DFT-PBEsol gives Zn2Ba2PAsO (010) (space group Cm) (8.1 Å film) an electron affinity of 2.72 eV.

DFT-HSE06 gives a nanosheet of Si2Se an electron affinity of 4.51 eV.

DFT-PBEsol gives Ga2Sr3O6 (101) (space group I4/mmm) (3.8 Å film) an electron affinity of 3.25 eV.

DFT-r2SCAN predicts that Cd3MgS2Te2 (010) (space group Cm) (6.5 Å film) has an electron affinity of 3.58 eV.

HISS+SOC gives a sheet of Al2Te5 (space group C2/m) (2 layers) an electron affinity of 3.59 eV.

DFT-r2SCAN predicts that TlAuS2 (100) (space group P4/mbm) (7.4 Å film) has an electron affinity of 4.86 eV.

HISS predicts that CrAgBaTe3 (010) (space group P2_1/m) (8.5 Å film) (remark: doubtful: the k-points may have missed a band edge, or a crossing of bands) has an electron affinity of 4.24 eV.

DFT (LDA) predicts that SnAg2S2Te (100) (space group Cmc2_1) (18.4 Å film) has an electron affinity of 4.77 eV.

HLE17 predicts that a nanosheet of ThSrBr6 (space group Pmma) (1 layer) has an electron affinity of 6.69 eV.

DFT-PBEsol gives GeHfO3 (11-20) (space group R3m) (11.5 Å film) an electron affinity of 2.73 eV.

DFT-PBEsol predicts that GaScN2 (010) (space group C2/m) (7.7 Å film) (remark: doubtful: the cell's symmetry or starting geometry may have kept it from a lower structure) has an electron affinity of 3.77 eV.

DFT-HSE06 predicts that In5PAs4 (100) (space group Imm2) (8.6 Å film) has an electron affinity of 3.82 eV.

HSEsol gives the (100) surface of MgAg2SiS4 (space group I-42m) (11.0 Å film) an electron affinity of 4.43 eV.

DFT-PBEsol predicts that the (11-20) surface of wurtzite GaP (space group P63mc) (7.7 Å film) has an electron affinity of 3.88 eV. Measurements on GaP (cubic, F-43m) find an electron affinity of 4 eV.

r²SCAN+rVV10 gives a nanosheet of MnCa2Br6 an electron affinity of 3.66 eV.

DFT-HSE06 predicts that AuCuRb2Cl6 (100) (space group I4/mmm) (10.5 Å film) has an electron affinity of 4.99 eV.